Compound	Symmetry	Theory	Magnetic moment [μB per atom]
EuAgSeF	P4/nmm	hybrid DFT (HSE06)	1.8
Sr2LaRuO6	P-1	DFT (r2SCAN)	0.3